Relaxed structures from a DFT study of cyclo[CCHCHCHCH] adsorbed on Al-terminated RuAl(100) precovered with 3.7 I per nm²

They can include metastable forms and reference structures, such as a clean host or a free molecule. Learned potentials proposed many of the starting structures, and made any amorphous part.

A slab (Al48C5H4I4Ru36), relaxed in rev-vdW-DF2 with the first 48 atoms held:
97
Lattice="10.7907 0 0 -4.1503 9.9606 0 0 0 25" pbc="T T F"
Al 0 0 6
Al 4.15 0.83 6
Al 8.3 1.66 6
Al 1.66 2.49 6
Al 5.81 3.32 6
Al -0.83 4.15 6
Al 3.32 4.98 6
Al 7.471 5.81 6
Al 0.83 6.64 6
Al 4.98 7.471 6
Al -1.66 8.3 6
Al 2.49 9.131 6
Ru 2.075 0.415 7.496
Ru 6.225 1.245 7.496
Ru -0.415 2.075 7.496
Ru 3.735 2.905 7.496
Ru 7.886 3.735 7.496
Ru 1.245 4.565 7.496
Ru 5.395 5.395 7.496
Ru -1.245 6.225 7.496
Ru 2.905 7.056 7.496
Ru 7.055 7.886 7.496
Ru 0.415 8.716 7.496
Ru 4.565 9.546 7.496
Al 0 0 8.993
Al 4.15 0.83 8.993
Al 8.3 1.66 8.993
Al 1.66 2.49 8.993
Al 5.81 3.32 8.993
Al -0.83 4.15 8.993
Al 3.32 4.98 8.993
Al 7.471 5.81 8.993
Al 0.83 6.64 8.993
Al 4.98 7.471 8.993
Al -1.66 8.3 8.993
Al 2.49 9.131 8.993
Ru 2.075 0.415 10.489
Ru 6.225 1.245 10.489
Ru -0.415 2.075 10.489
Ru 3.735 2.905 10.489
Ru 7.886 3.735 10.489
Ru 1.245 4.565 10.489
Ru 5.395 5.395 10.489
Ru -1.245 6.225 10.489
Ru 2.905 7.056 10.489
Ru 7.055 7.886 10.489
Ru 0.415 8.716 10.489
Ru 4.565 9.546 10.489
Al 4.158 0.836 12.011
Al 8.285 1.644 11.968
Al 1.678 2.491 11.983
Al 5.802 3.307 11.993
Al -0.824 4.172 11.99
Al 3.335 4.946 11.976
Al 7.5 5.807 11.987
Al 0.769 6.658 11.99
Al 4.992 7.484 11.958
Al -1.655 8.291 12.018
Al 2.471 9.17 11.992
Al -4.139 9.939 11.986
Ru 2.885 7.054 13.379
Ru 2.085 0.437 13.53
Ru -0.408 2.053 13.474
Ru 7.909 3.731 13.487
Ru 1.27 4.586 13.477
Ru 5.39 5.403 13.482
Ru 7.029 7.839 13.51
Ru 4.574 9.531 13.545
Ru 6.21 1.259 13.565
Ru 3.736 2.918 13.581
Ru -1.245 6.225 13.645
Ru 0.407 8.736 13.597
Al 8.305 1.66 14.772
Al 4.889 7.436 14.849
Al 1.629 2.524 14.885
Al 5.838 3.361 14.906
Al -0.775 4.12 14.887
Al 7.448 5.762 14.917
Al 0.899 6.648 14.896
Al -1.716 8.326 14.914
Al 2.501 9.122 14.893
Al -4.117 9.915 14.88
Al 4.145 0.861 15.009
Al 3.337 4.965 14.976
C 3.098 6.111 16.618
C 1.792 6.638 16.932
C 4.012 7.181 16.897
H 5.083 7.031 17.111
H 0.934 5.994 17.173
I 0.212 3.185 17.321
I 6.829 4.607 17.337
C 3.274 8.346 17.331
I -3.154 8.957 17.337
C 1.919 7.999 17.375
I 4.241 1.39 17.579
H 1.117 8.639 17.74
H 3.704 9.275 17.709

A slab (Al48C5H4I4Ru36), relaxed in rev-vdW-DF2 with the first 48 atoms held:
97
Lattice="10.7907 0 0 -4.1503 9.9606 0 0 0 25" pbc="T T F"
Al 0 0 6
Al 4.15 0.83 6
Al 8.3 1.66 6
Al 1.66 2.49 6
Al 5.81 3.32 6
Al -0.83 4.15 6
Al 3.32 4.98 6
Al 7.471 5.81 6
Al 0.83 6.64 6
Al 4.98 7.471 6
Al -1.66 8.3 6
Al 2.49 9.131 6
Ru 2.075 0.415 7.496
Ru 6.225 1.245 7.496
Ru -0.415 2.075 7.496
Ru 3.735 2.905 7.496
Ru 7.886 3.735 7.496
Ru 1.245 4.565 7.496
Ru 5.395 5.395 7.496
Ru -1.245 6.225 7.496
Ru 2.905 7.056 7.496
Ru 7.055 7.886 7.496
Ru 0.415 8.716 7.496
Ru 4.565 9.546 7.496
Al 0 0 8.993
Al 4.15 0.83 8.993
Al 8.3 1.66 8.993
Al 1.66 2.49 8.993
Al 5.81 3.32 8.993
Al -0.83 4.15 8.993
Al 3.32 4.98 8.993
Al 7.471 5.81 8.993
Al 0.83 6.64 8.993
Al 4.98 7.471 8.993
Al -1.66 8.3 8.993
Al 2.49 9.131 8.993
Ru 2.075 0.415 10.489
Ru 6.225 1.245 10.489
Ru -0.415 2.075 10.489
Ru 3.735 2.905 10.489
Ru 7.886 3.735 10.489
Ru 1.245 4.565 10.489
Ru 5.395 5.395 10.489
Ru -1.245 6.225 10.489
Ru 2.905 7.056 10.489
Ru 7.055 7.886 10.489
Ru 0.415 8.716 10.489
Ru 4.565 9.546 10.489
Al 10.768 0.022 11.963
Al 4.179 0.831 11.976
Al 8.301 1.66 11.997
Al 1.65 2.511 11.979
Al 5.803 3.317 11.973
Al -0.85 4.165 12.003
Al 3.297 4.973 11.992
Al 7.489 5.798 11.998
Al 0.824 6.635 12.007
Al 4.988 7.47 11.97
Al -1.621 8.262 11.994
Al 2.489 9.138 11.987
Ru 2.092 0.41 13.392
Ru 6.21 1.244 13.511
Ru 7.88 3.732 13.549
Ru 1.207 4.548 13.526
Ru 5.373 5.396 13.485
Ru 2.932 7.081 13.512
Ru 7.088 7.908 13.469
Ru 4.594 9.528 13.517
Ru -0.429 2.095 13.559
Ru 3.701 2.901 13.573
Ru -1.243 6.223 13.613
Ru 0.432 8.703 13.564
Al 0.077 0.024 14.817
Al 5.801 3.325 14.778
Al 4.106 0.8 14.886
Al 8.281 1.622 14.899
Al 1.634 2.465 14.905
Al 3.271 5.012 14.885
Al 7.431 5.837 14.898
Al 0.875 6.619 14.913
Al 5.042 7.458 14.878
Al 2.517 9.159 14.895
Al -0.872 4.151 15.013
Al -1.646 8.276 15
C -1.81 9.464 16.621
C 1.13 0.209 16.893
C 3.401 0.44 16.939
H -3.998 9.685 17.063
H 4.43 0.135 17.174
I 7.499 0.3 17.342
C 1.427 1.56 17.309
I 2.183 5.859 17.328
I 6.182 6.681 17.303
C 2.822 1.677 17.377
I -1.445 4.121 17.579
H 0.709 2.291 17.684
H 3.364 2.551 17.74

A slab (Al48C5H4I4Ru36), relaxed in rev-vdW-DF2 with the first 48 atoms held:
97
Lattice="10.7907 0 0 -4.1503 9.9606 0 0 0 25" pbc="T T F"
Al 0 0 6
Al 4.15 0.83 6
Al 8.3 1.66 6
Al 1.66 2.49 6
Al 5.81 3.32 6
Al -0.83 4.15 6
Al 3.32 4.98 6
Al 7.471 5.81 6
Al 0.83 6.64 6
Al 4.98 7.471 6
Al -1.66 8.3 6
Al 2.49 9.131 6
Ru 2.075 0.415 7.496
Ru 6.225 1.245 7.496
Ru -0.415 2.075 7.496
Ru 3.735 2.905 7.496
Ru 7.886 3.735 7.496
Ru 1.245 4.565 7.496
Ru 5.395 5.395 7.496
Ru -1.245 6.225 7.496
Ru 2.905 7.056 7.496
Ru 7.055 7.886 7.496
Ru 0.415 8.716 7.496
Ru 4.565 9.546 7.496
Al 0 0 8.993
Al 4.15 0.83 8.993
Al 8.3 1.66 8.993
Al 1.66 2.49 8.993
Al 5.81 3.32 8.993
Al -0.83 4.15 8.993
Al 3.32 4.98 8.993
Al 7.471 5.81 8.993
Al 0.83 6.64 8.993
Al 4.98 7.471 8.993
Al -1.66 8.3 8.993
Al 2.49 9.131 8.993
Ru 2.075 0.415 10.489
Ru 6.225 1.245 10.489
Ru -0.415 2.075 10.489
Ru 3.735 2.905 10.489
Ru 7.886 3.735 10.489
Ru 1.245 4.565 10.489
Ru 5.395 5.395 10.489
Ru -1.245 6.225 10.489
Ru 2.905 7.056 10.489
Ru 7.055 7.886 10.489
Ru 0.415 8.716 10.489
Ru 4.565 9.546 10.489
Al 10.777 0.012 11.987
Al 4.135 0.821 12.004
Al 8.301 1.667 11.993
Al 1.661 2.474 11.999
Al 5.815 3.32 11.983
Al -0.806 4.128 11.967
Al 3.336 4.968 11.984
Al 7.45 5.833 11.985
Al 0.813 6.644 11.974
Al 4.999 7.47 11.978
Al -1.649 8.302 11.987
Al 2.476 9.149 11.985
Ru 2.893 7.053 13.409
Ru 2.049 0.383 13.53
Ru 6.204 1.238 13.527
Ru 3.76 2.929 13.514
Ru 7.893 3.768 13.478
Ru 1.287 4.556 13.536
Ru -1.229 6.216 13.473
Ru 7.041 7.917 13.515
Ru 4.544 9.568 13.537
Ru -0.412 2.052 13.564
Ru 5.394 5.382 13.583
Ru 0.423 8.714 13.608
Al -0.813 4.144 14.759
Al 4.93 7.478 14.807
Al 4.103 0.858 14.902
Al 8.274 1.703 14.904
Al 1.7 2.457 14.888
Al 5.864 3.306 14.906
Al 7.485 5.858 14.883
Al 0.864 6.62 14.884
Al -1.685 8.25 14.883
Al 2.514 9.12 14.92
Al 3.339 4.975 15.01
Al 6.603 9.954 15.001
C 2.949 6.118 16.622
C 3.75 7.263 16.878
C 1.595 6.533 16.958
H 4.849 7.259 17.007
H 0.779 5.838 17.194
I 3.125 1.824 17.317
I 7.129 2.603 17.319
I -2.353 6.731 17.333
C 2.925 8.381 17.279
C 1.61 7.898 17.383
I 10.405 0.116 17.59
H 0.751 8.467 17.741
H 3.287 9.335 17.667

A slab (Al48C5H4I4Ru36), relaxed in rev-vdW-DF2 with the first 48 atoms held:
97
Lattice="10.7907 0 0 -4.1503 9.9606 0 0 0 25" pbc="T T F"
Al 0 0 6
Al 4.15 0.83 6
Al 8.3 1.66 6
Al 1.66 2.49 6
Al 5.81 3.32 6
Al -0.83 4.15 6
Al 3.32 4.98 6
Al 7.471 5.81 6
Al 0.83 6.64 6
Al 4.98 7.471 6
Al -1.66 8.3 6
Al 2.49 9.131 6
Ru 2.075 0.415 7.496
Ru 6.225 1.245 7.496
Ru -0.415 2.075 7.496
Ru 3.735 2.905 7.496
Ru 7.886 3.735 7.496
Ru 1.245 4.565 7.496
Ru 5.395 5.395 7.496
Ru -1.245 6.225 7.496
Ru 2.905 7.056 7.496
Ru 7.055 7.886 7.496
Ru 0.415 8.716 7.496
Ru 4.565 9.546 7.496
Al 0 0 8.993
Al 4.15 0.83 8.993
Al 8.3 1.66 8.993
Al 1.66 2.49 8.993
Al 5.81 3.32 8.993
Al -0.83 4.15 8.993
Al 3.32 4.98 8.993
Al 7.471 5.81 8.993
Al 0.83 6.64 8.993
Al 4.98 7.471 8.993
Al -1.66 8.3 8.993
Al 2.49 9.131 8.993
Ru 2.075 0.415 10.489
Ru 6.225 1.245 10.489
Ru -0.415 2.075 10.489
Ru 3.735 2.905 10.489
Ru 7.886 3.735 10.489
Ru 1.245 4.565 10.489
Ru 5.395 5.395 10.489
Ru -1.245 6.225 10.489
Ru 2.905 7.056 10.489
Ru 7.055 7.886 10.489
Ru 0.415 8.716 10.489
Ru 4.565 9.546 10.489
Al 4.173 0.83 11.992
Al 8.302 1.656 11.973
Al 1.663 2.49 11.974
Al 5.787 3.321 11.986
Al -0.826 4.155 11.977
Al 3.326 4.961 11.996
Al 7.465 5.835 11.993
Al 0.806 6.638 11.984
Al 4.999 7.474 11.984
Al -1.656 8.276 11.995
Al 2.484 9.151 11.986
Al 6.637 9.955 11.977
Ru 2.898 7.056 13.401
Ru 2.109 0.391 13.495
Ru 6.262 1.256 13.51
Ru -0.414 2.073 13.452
Ru 3.698 2.906 13.522
Ru 7.854 3.759 13.495
Ru -1.223 6.195 13.529
Ru 7.029 7.916 13.531
Ru 1.249 4.554 13.569
Ru 5.396 5.385 13.581
Ru 0.409 8.722 13.603
Ru 4.569 9.559 13.587
Al 0.029 0.051 14.886
Al 4.197 0.877 14.895
Al 8.339 1.712 14.882
Al 1.623 2.445 14.879
Al 5.766 3.284 14.893
Al -0.849 4.098 14.873
Al 7.484 5.864 14.888
Al 0.901 6.64 14.893
Al 4.9 7.45 14.877
Al -1.687 8.241 14.896
Al 2.497 9.125 14.882
Al 3.323 4.962 15
C 3.07 6.106 16.646
C 3.999 7.163 16.936
C 1.771 6.648 16.96
H 5.069 6.997 17.146
H 0.889 6.027 17.183
I 1.134 1.024 17.284
I 4.976 2.065 17.34
I 8.816 3.101 17.288
I -2.471 7.049 17.354
C 1.916 8.009 17.407
C 3.275 8.332 17.38
H 3.714 9.263 17.743
H 1.117 8.658 17.766

A slab (Al48C5H4I4Ru36), relaxed in rev-vdW-DF2 with the first 48 atoms held:
97
Lattice="10.7907 0 0 -4.1503 9.9606 0 0 0 25" pbc="T T F"
Al 0 0 6
Al 4.15 0.83 6
Al 8.3 1.66 6
Al 1.66 2.49 6
Al 5.81 3.32 6
Al -0.83 4.15 6
Al 3.32 4.98 6
Al 7.471 5.81 6
Al 0.83 6.64 6
Al 4.98 7.471 6
Al -1.66 8.3 6
Al 2.49 9.131 6
Ru 2.075 0.415 7.496
Ru 6.225 1.245 7.496
Ru -0.415 2.075 7.496
Ru 3.735 2.905 7.496
Ru 7.886 3.735 7.496
Ru 1.245 4.565 7.496
Ru 5.395 5.395 7.496
Ru -1.245 6.225 7.496
Ru 2.905 7.056 7.496
Ru 7.055 7.886 7.496
Ru 0.415 8.716 7.496
Ru 4.565 9.546 7.496
Al 0 0 8.993
Al 4.15 0.83 8.993
Al 8.3 1.66 8.993
Al 1.66 2.49 8.993
Al 5.81 3.32 8.993
Al -0.83 4.15 8.993
Al 3.32 4.98 8.993
Al 7.471 5.81 8.993
Al 0.83 6.64 8.993
Al 4.98 7.471 8.993
Al -1.66 8.3 8.993
Al 2.49 9.131 8.993
Ru 2.075 0.415 10.489
Ru 6.225 1.245 10.489
Ru -0.415 2.075 10.489
Ru 3.735 2.905 10.489
Ru 7.886 3.735 10.489
Ru 1.245 4.565 10.489
Ru 5.395 5.395 10.489
Ru -1.245 6.225 10.489
Ru 2.905 7.056 10.489
Ru 7.055 7.886 10.489
Ru 0.415 8.716 10.489
Ru 4.565 9.546 10.489
Al 4.143 0.853 11.988
Al 8.299 1.631 11.975
Al 1.693 2.488 11.992
Al 5.811 3.326 11.976
Al -0.822 4.167 11.952
Al 3.32 4.976 11.982
Al 7.46 5.832 12.001
Al 0.831 6.63 11.98
Al 4.992 7.468 12.003
Al -1.719 8.302 11.999
Al 2.501 9.138 11.977
Al -4.136 9.93 12.009
Ru 0.386 8.718 13.405
Ru -0.386 2.081 13.46
Ru 3.778 2.91 13.526
Ru 7.902 3.707 13.452
Ru 1.246 4.586 13.505
Ru 5.371 5.401 13.529
Ru -1.242 6.24 13.533
Ru 2.889 7.041 13.54
Ru 4.556 9.518 13.515
Ru 2.088 0.428 13.605
Ru 6.231 1.268 13.567
Ru 7.034 7.875 13.636
Al -0.834 4.151 14.748
Al 2.434 9.122 14.808
Al 10.752 0.026 14.905
Al 4.177 0.825 14.916
Al 8.347 1.629 14.867
Al 1.697 2.536 14.887
Al 5.865 3.362 14.908
Al 3.307 4.959 14.91
Al 7.459 5.747 14.879
Al -1.647 8.297 14.918
Al 0.831 6.646 14.994
Al 4.94 7.462 15.011
C 0.458 7.805 16.613
C 1.272 8.949 16.85
C -0.885 8.227 16.98
H 2.371 8.901 16.993
H -1.699 7.534 17.229
C 4.612 0.108 17.273
I 9.686 1.192 17.294
I 2.423 3.679 17.325
I 6.912 4.254 17.328
C -0.855 9.592 17.402
I 4.625 7.349 17.605
H 4.976 1.062 17.662
H 2.45 0.207 17.779
